At the hybrid DFT (HSE06) level, Al_Ga accompanied by added H near the interface of an a-SiO₂ layer on a-InGaZnO₄ (model #2) (6.4 Å into the amorphous InGaZnO4 from interface 1) (remark: one site in one model; not checked against measurements) shows a DFT reaction energy of passivation against H₂ molecules, EF at mid-gap in amorphous InGaZnO₄ (negative values exothermic) of -2.27 eV.